Ta2Mo3C5 [No. 187], O at the C position (OC) (site 3 of 3), 6.67% O / LDA / density of states within about 0.4 eV of the Fermi level: 0.368 states/eV per atom
ZrTa4C5 [No. 166], Hf at the Zr position (HfZr), 1 in 4 / r2SCAN (remark: doubtful) / density of states within about 0.4 eV of the Fermi level: 0.253 states/eV per atom
HfZrCN [No. 160], S at the C position (SC), 1 in 7 / LDA / density of states within about 0.4 eV of the Fermi level: 0.240 states/eV per atom
Fe2As [No. 129] / PBEsol / density of states within about 0.4 eV of the Fermi level: 0.993 states/eV per atom / spin polarisation near the Fermi level: -52.73 % / largest spin moment on one atom: 2.175 μB [measured: ordered moment = 2.05 μB (Cu2Sb type, for Fe, M(II) site)]
CSi3 [P-4m2] / PBE / density of states within about 0.4 eV of the Fermi level: 0.102 states/eV per atom
eta2-AlCu [No. 12], neutral missing Al atom (VAl) (next to 3 Al and 8 Cu), 30-atom cell / PBEsol / density of states within about 0.4 eV of the Fermi level: 0.242 states/eV per atom
IrCoCu2Al4 [Cmm2], neutral Al-on-Co antisite, 32-atom cell / LDA / density of states within about 0.4 eV of the Fermi level: 0.293 states/eV per atom
GaAl [No. 166], Pb at the Ga position (PbGa), 1 in 25 / PBEsol / density of states within about 0.4 eV of the Fermi level: 0.389 states/eV per atom